{"compound": "AlScInLuO6", "space_group": "No. 146", "method": "BLYP", "ΔH_mix relative to Lu2ScAlO6 (R3) and In2ScAlO6 (R3) [meV/atom]": 0.968}